DFT results

Within r2SCAN+SOC, a (110)-oriented Ca$_2$LaRh surface (space group Cmcm) (film thickness 7.5 Å) is found to have a density of states within about 0.2 eV of the Fermi level of 0.832 states/eV per atom. a (001)-oriented Ni$_4$Au$_3$ surface (space group I4/mmm) (film thickness 12.1 Å) was studied in r2SCAN+rVV10, where its density of states within about 0.2 eV of the Fermi level equals 0.807 states/eV per atom, its spin polarisation near the Fermi level equals -65.05 % and its largest spin moment on one atom equals 0.815 μB.